First-principles data

According to HSE06 hybrid DFT, Al on Si's site next to interstitial K in α-quartz SiO2 in P3221 (charge +1, spin 1/2, about C1 symmetry, nucleus: K with 8 O at 2.42 to 3.09 Å, part of the defect, 3.24 Å from the atom with the most spin) (remark: HSE06, which gave the structure, may spread the hole too far) has a quadrupole coupling eQVzz/h of ³⁹K of -5.95 MHz, a field-gradient asymmetry η of 0.29 and a net spin on the atom (in its Voronoi cell) of -0.001 electrons.